Computed values

r2SCAN meta-GGA predicts that an O vacancy near the interface of amorphous ZrO2 on amorphous Al2O3 (2.0 Å into the amorphous Al2O3 from interface 2, at a site bonded to 3 Al + 1 Zr) (remark: one site in one model; a metastable level in HSE06; includes a wider rearrangement of the stack; not converged with the cell's size; the same calculation in HSE06 missed its lab check) has an E(+1/0) − E_V, with E_V of amorphous ZrO2 of 2.75 eV. HSE06 hybrid DFT predicts that oxygen vacancy near the a-ZrO2/a-SiO2 interface (site with 1 Si and 1 Zr neighbors in amorphous ZrO2, 0.3 Å away from interface 1) (remark: one site in one model; a metastable level; a lower structure may be missing; this method missed its lab check) has an E(+2/+1) − E_V, with E_V of amorphous ZrO2 of 4.13 eV, a trap depth below the conduction band of amorphous ZrO2, +2/+1 transition of 0.94 eV, an E(+2/+1) − E_V, with E_V of amorphous SiO2 of 4.90 eV and a trap depth below the conduction band of amorphous SiO2, +2/+1 transition of 2.57 eV.